DFT results

[DFT-HSE06] Pr7YNi8Bi8 (F-43m): calculated density = 9.29 g/cm3, energy relative to competing phases = 2 meV atom⁻¹
[DFT-r2SCAN] GdCoGa2 (Cmmm): calculated density = 8.10 g/cm3, energy relative to competing phases = 49 meV atom⁻¹, energy of cohesion = 4.11 eV per atom, density of states at the Fermi energy = 0.56 per eV per atom